DFT results

| crystal | symmetry | system | functional | result |
|---|---|---|---|---|
| SnGe$_3$Si$_6$ | I$\bar{4}$m2 | -1% axial strain in the [110] direction | PET-MAD-S 1.6 (machine-learned potential) | lowest Γ-point phonon frequency excluding acoustic modes (imaginary reported as negative) 67.13 1/cm |
| Ti2AuAgAl2 | P-6m2 | - | DFT (PBEsol) | density of states within about 0.2 eV of the Fermi energy 0.918 states/eV per atom; G$_{VRH}$ 60.27 GPa; modulus of elasticity (Hill average) 157.1 GPa; elastic stiffness coefficient c$_{11}$ 248.2 GPa; elastic stiffness coefficient c$_{12}$ 101.0 GPa; elastic stiffness coefficient c$_{13}$ 86.09 GPa |